First-principles data

According to DFT (r2SCAN), B2 O2 Rb1 Sc2 in No. 187 has a formation energy per atom of -1.96 eV atom⁻¹.
According to DFT (r2SCAN), O1 Sc3 in No. 166 has a formation energy per atom of -1.53 eV atom⁻¹.